DFT results

When zinc-blende ZnSe (F-43m) (-0.5% biaxial strain in the (001) plane) is calculated with DFT (PBE), the density is 5.115 g/cm³, the mean distance to the nearest neighbour is 2.478 Å, the shortest distance from Se to its first shell of neighbours is 2.478 Å and the longest distance from Se to its first shell of neighbours is 2.478 Å. As measured, unstrained ZnSe (F-43m) has a density of 5.263 g/cm³. When antiperovskite MgCo3C (Pm-3m) is calculated with DFT (PBE), the magnetic moment is 0.21 μB per atom. We ran DFT (PBE) on PbPt$_6$Sb (P4/mmm) (-0.75% uniaxial strain along [110]) and found that its volume is 17.3 Å³ per atom. We ran optB88-vdW on AlB7N8 (P-6m2) (at 3 GPa) and found that its computed smallest direct gap is 2.329 eV. When Ga$_3$InAs$_2$Sb$_2$ (Pm) (-1% biaxial strain in the (001) plane) is calculated with DFT (PBE) (remark: doubtful), the density of states within about 0.2 eV of the Fermi level is 0.072 states/eV per atom. We ran DFT (PBE) on Y2GaSn2As (Amm2) and found that its volume is 24.2 Å³ per atom. When HfNiSi (F-43m) is calculated with DFT (PBEsol), the hole mass (harmonic mean over directions) is 0.687 m_e, the shear modulus (Hill average) is 93.08 GPa, the Young's modulus (Hill average) is 236.5 GPa, the elastic constant C11 is 298.2 GPa and the elastic constant C12 is 108.5 GPa. When InGa5P3As3 (P3m1) (at 4.5 GPa) is calculated with DFT (PBE), the change in volume is -5.834 %.